First-principles data

MnFeB2 (space group Imm2) by GGA-PBEsol -> volume 8.3 Å³/atom
tetragonal ordered Zr₀.₂₅Hf₀.₇₅N (space group I4/mmm) by SG4 (remark: doubtful: it includes the strain energy of another functional's geometry) -> energy of formation -1.89 eV/atom
α-boron by r²SCAN (remark: without LO-TO splitting) -> top optical phonon 1191 cm-1
Na7TaO6 (space group R3) by MACE-MPA-0+D3(BJ) (machine-learned potential) -> bulk modulus 70 GPa
La2PdTe (space group R-3m) by GGA-PBEsol -> elastic constant C13 48.30 GPa, elastic constant C33 101.2 GPa, elastic constant C44 22.84 GPa, Poisson's ratio (Hill average) 0.337, longitudinal speed of sound in a polycrystal 3.554 km/s, transverse speed of sound in a polycrystal 1.761 km/s
tetragonal Au₂IK₃ (space group P4/mmm) by N12-SX -> computed band gap 0.66 eV
tetragonal Cu₂FeI₄ (space group I4̄2m) by GGA-PBEsol -> density of states within about 0.4 eV of the Fermi level 0.446 states/eV per atom, largest spin moment on one atom 3.180 μB
cubic BiIn₄Sb₃ (space group P4̄3m), +1.5% (001) biaxial strain by BEEF-vdW (remark: without LO-TO splitting) -> top optical phonon 151 cm-1
rhombohedral niobium disulfide (space group R3̄m), (0001) biaxial strain, ε∥ = -1.5%, ε⊥ = 0 by r²SCAN+D3(BJ) -> lowest optical phonon at the zone centre (negative if imaginary) 231.4 cm⁻¹
hexagonal Ag₂Al₃AuZr₃ (space group P6̄2m) by r²SCAN -> density of states within about 0.2 eV of the Fermi level 0.526 states/eV per atom
cubic AlCZr₃ (space group Pm3̄m) by DFT-LDA -> energy of formation -0.59 eV/atom
cubic ordered Y₃Al₀.₅Ga₀.₅N (space group Fm3̄m) by PET-OMat-S (machine-learned potential) -> bulk modulus 86 GPa
tetragonal As₄CdGe₂Sn (space group I4̄) by HSE03 -> density of states within about 0.4 eV of the Fermi level 0.370 states/eV per atom
Ti2AgPdGa2 (space group P-6m2), at 12 GPa by rev-vdW-DF2 -> volume 14.5 Å³/atom
HfOHI (space group R-3m) by TASK -> computed band gap 3.20 eV
tetragonal Ga₂N₅Sc₂Y (space group I4/mmm) by GGA-PBEsol -> energy of formation -1.11 eV/atom
orthorhombic AlGaN₆Sc₄ (space group Amm2) by GGA-PBEsol -> volume 10.5 Å³/atom
hexagonal AlCuNiZr (space group P6̄m2) by HSE -> computed band gap 0.00 eV
AlB2-type CrB2 (space group P6/mmm), +1.5% shear strain between [1-100] and [11-20] by LAK -> net moment 0.72 μB/atom
defect stannite zinc thiogallate by r²SCAN+D4 -> volume 20.4 Å³/atom
InAl3P2Sb2 (space group C2) by DFT-LDA -> energy of formation -0.33 eV/atom
wurtzite aluminum nitride (space group P6₃mc), [0001] axis strained uniaxially by -2% by LDA (VWN) -> computed smallest direct gap 4.238 eV; vs measured: unstrained AlN (2H, P63mc): band gap 6.2 eV (300 K)
trigonal CdO₆SeSn (space group P312) by GGA-PBEsol -> computed smallest direct gap 1.248 eV
Cd2BN2Cl (space group C2/c) by GGA-PBEsol -> energy of formation -0.41 eV/atom